Simulation summary

With PBEsol, we obtain for amorphous solid Ru30Si45N25 (melt-quenched) (remark: a learned potential made the glass) a N–N distance of closest approach of 2.41 Å, a minimum N–Ru nearest-neighbour separation of 1.92 Å, a minimum N–Si nearest-neighbour separation of 1.67 Å, a Ru–Ru distance of closest approach of 2.43 Å, a minimum Ru–Si nearest-neighbour separation of 2.20 Å and a Si–Si distance of closest approach of 2.36 Å.